Compound  Case  Theory  Strain energy [meV atom⁻¹]  τ_shear [GPa]
scheelite-type HfGeO₄  +4.5% shear, axes [100] and [001]  DFT (PBEsol)  5.230  3.610